| compound | space group | method | remark | result | expt. |
|---|---|---|---|---|---|
| ScMo2B6 | R-3m | GGA-PBEsol | - | calculated density 6.29 g/cc; density of states at the Fermi level 0.38 per eV per atom | - |
| MnCl3 | P31 | r2SCAN+rVV10 | - | effective mass of electrons 6.07 m_e | - |
| CsIn₃GaAs₂ | No. 44 | r²SCAN | - | volume per atom 31.8 Å3/atom | - |
| WMnB₂ | No. 38 | r²SCAN | - | volume per atom 9.6 Å3/atom | - |
| ordered Zr₀.₅Ti₀.₅O₂ | No. 30 | r2SCAN, of the electrons alone, at long wavelengths | - | optical refractive index 2.333; birefringence Δn 0.185 | Zr0.5Ti0.5O2 (Pbcn): refractive index = 2.2 (film, at 500 nm) |
| BaCO₃ (barium carbonate) | No. 186 | r²SCAN | - | maximum thickness-extensional electromechanical coupling k_t² 7.8 %; maximum longitudinal piezoelectric strain coefficient 10.2 pC/N; e33,max 0.49 C/m²; largest g33 over all crystal orientations 165.0 mV m/N; dh 9.7 pC/N; highest piezoelectric charge constant in shear 8.3 pC/N | - |
| CaLu₂H₄O₂ | No. 44 | r²SCAN | - | clamped-ion permittivity ε∞ computed with the r2SCAN functional 4.45 | - |
| Cs₂NaAl₃F₁₂ | No. 166 | r2SCAN+rVV10 | - | calculated density 3.90 g/cc; energy relative to competing phases -28 meV per atom; cohesive energy 5.07 eV per atom | - |
| NbSe₂Br₂ | No. 12 | optB86b-vdW | - | computed band-gap energy 0.62 eV | - |
| Li3H2 | R-3m | vdW-DF-cx | - | calculated density 0.72 g/cc; energy relative to competing phases 36 meV per atom; density of states at the Fermi level 0.11 per eV per atom | - |
| LaNiP | No. 194 | r²SCAN | - | Drude plasma frequency calculated with r2SCAN 2.36 eV; 300 K resistivity of 8-nm-wide square nanowires calculated with the r²SCAN functional 71.8 μΩ·cm; electrical resistivity due to phonon scattering at 77 K, calculated with Ziman's formula and the r2SCAN functional 10.18 μΩ·cm; phonon-limited temperature coefficient of resistivity α (r2SCAN, 300 K) 0.37 % per K; τ_Drude (300 K, r2SCAN) 13.0 fs; resistivity anisotropy ρ_max/ρ_min 4.82 | - |
| CsIn₅Te₈ | No. 12 | r2SCAN+rVV10 | - | calculated density 5.88 g/cc; energy relative to competing phases 21 meV per atom; cohesive energy 2.97 eV per atom | - |
| SrPdSi | No. 198 | r²SCAN | - | spectral width of the hyperbolic region 0.00 eV; CIE 1976 a,b chroma 2; color coordinate L* 77; colour coordinate a* -2; color coordinate b* -1; smallest principal value of ħω_p 2.56 eV | - |
| Cs2CaGeF6 | Fm-3m | HSE | - | computed min. direct gap 6.31 eV; calculated density 4.37 g/cc; energy relative to competing phases 147 meV per atom | - |
| AgGe₂As₃ | No. 36 | r2SCAN+D4 | - | calculated density 5.60 g/cc | - |
| Nb₂CuN | No. 194 | GGA-PBE | - | calculated density 7.88 g/cc; energy relative to competing phases 253 meV per atom; cohesive energy 6.14 eV per atom; density of states at the Fermi level 0.51 per eV per atom | - |
| NaLuPd₆O₈ | No. 200 | PBEsol, Reuss's bound at 300 K | - | PBEsol Reuss bulk modulus KR at 300 K 176 GPa | - |
| Cs₂AgGaF₆ | No. 225 | r²SCAN | - | clamped-ion dielectric permittivity ε(∞) 2.52; minimum optical phonon frequency at q = 0 77 cm⁻¹; maximum phonon frequency ω_max at Γ (with NAC) 513 cm⁻¹ | - |
| CaCuSi | P63/mmc | r²SCAN | - | highest magnetic moment on any atom 0.04 μ_B; magnetization 0.04 T; absolute value of the spin polarization at EF 46 %; FM stabilisation energy against the most favourable competing order 3 meV per magnetic atom | - |
| LuHg3 | P63/mmc | r2SCAN+rVV10 | - | calculated density 14.63 g/cc; energy relative to competing phases -41 meV per atom; cohesive energy 2.07 eV per atom; density of states at the Fermi level 0.42 per eV per atom | - |
| CsRbCl2 | Fm-3m | HSE | - | computed band-gap energy 6.60 eV | - |
| Y₄PSe₃ | No. 139 | r²SCAN | - | lowest principal value of ρe-ph at 300 K from the r2SCAN functional 18.45 μΩ·cm; ρph(300 K) × density 125.0 μΩ cm g/cm³ | - |
| Cs₃ScI₆ | No. 225 | r2SCAN+rVV10 | - | magnetic moment 0.00 μ_B/atom | - |
| LuBe13 | Fm-3c | r2SCAN, for the best-conducting or the mean polarisation | above a zero of ε1 at 1.43 eV that is too damped to count | lowest plasmon excitation energy (polarization-averaged or polarized along the best-conducting direction) 18.24 eV | - |